Computed values

Formula	System	Functional	Wiberg bond order between the central Ga and the leaving P	IAO-derived charge of the gallium center [e]	Partial charge on the leaving phosphorus from intrinsic atomic orbital analysis [e]
the second transition state in the aqueous cleavage of the Ga-P bond of Ga(OH)2(H2O)-PH2 (a cluster model of GaP) by H3PO4	2 further explicit waters, etchant at 1 mol/L, a path on which the metal first binds the new group; at this point: 2 H transfers	ωB97M-V/SMD//B3LYP-D4	0.78	1.17	0.00